Calculated properties

formula  case  functional  remark  solute-induced increase in specific grain boundary resistance [fΩ m²]  area-specific resistance [fΩ m²]  mean electron reflectance [%]  Landauer conductance divided by cross-sectional area [×10¹⁵ S/m²]
Mo at the Σ3 (112)[1-10] symmetric tilt grain boundary (coherent twin) in bcc W  substituting for W, 8.13 solute atoms per nm²  PBEsol + Landauer transport  the same calculation in r2SCAN missed its lab check on pure metals' clean boundaries; the functionals differ widely on the added resistance; may not be converged  0.024  0.988  47.7  0.4824
CsCl-type NiAl Σ3 (111)[1-10] symmetric tilt boundary with Zn replacing Al  areal solute density 3.52 atoms/nm²  r²SCAN + Landauer transport  this method missed its lab check on pure metals' clean boundaries; the solute hardly binds there; the solute's site lies off the boundary plane; may not be converged  0.083  0.783  45.8  0.5850
P-decorated Σ9 (114)[1-10] symmetric tilt grain boundary in fcc Ir  sitting substitutionally on Ir positions, solute excess counted as 3.19 solute atoms per nm²  PBEsol + spin-orbit coupling + Landauer transport  the same calculation in r2SCAN missed its lab check on pure metals' clean boundaries; a lower structure may exist; may not be converged  0.17  0.755  59.5  0.7888